Calculated properties

When PdPtCuSn (I-4m2, No. 119) is calculated with DFT (r2SCAN), the elastic constant (C11) is 221 GPa, the elastic constant (C12) is 145 GPa, the elastic constant (C13) is 162 GPa, the elastic constant (C33) is 215 GPa, the elastic constant (C44) is 61.9 GPa and the elastic constant (C66) is 59.7 GPa. When Mn2Si2O7 (Cmcm, No. 63) is calculated with r2SCAN+U, the elastic constant (C11) is 294 GPa, the elastic constant (C12) is 83.2 GPa, the elastic constant (C13) is 65.7 GPa, the elastic constant (C22) is 115 GPa, the elastic constant (C23) is 31.4 GPa and the elastic constant (C33) is 200 GPa. When La3Pd2PtSn3 (P-62m, No. 189) is calculated with DFT (r2SCAN), the elastic constant (C11) is 143 GPa, the elastic constant (C12) is 53.3 GPa, the elastic constant (C13) is 72.6 GPa, the elastic constant (C33) is 153 GPa and the elastic constant (C44) is 49.0 GPa. When CaMg2In8 (C2/m, No. 12) is calculated with DFT (r2SCAN), the elastic constant (C11) is 57.0 GPa, the elastic constant (C12) is 36.8 GPa, the elastic constant (C13) is 32.2 GPa, the elastic constant (C22) is 52.2 GPa, the elastic constant (C23) is 41.4 GPa and the elastic constant (C33) is 58.4 GPa.